1. Ba8Mg3RuW4O24 (Pm-3m): r²SCAN+U computed VBM–CBM gap 1.75 eV
2. Sr2Ga2O5 (Pbca): DFT-HSE06 computed VBM–CBM gap 4.83 eV